Computed values

DFT (r2SCAN) run on ZrFe4P2(201) slab (#136) finished: surface energy = 1.89 J/m2
DFT (r2SCAN) run on Pb4Ti2Ta2O13(100) slab (#20) finished: surface energy = 0.72 J/m2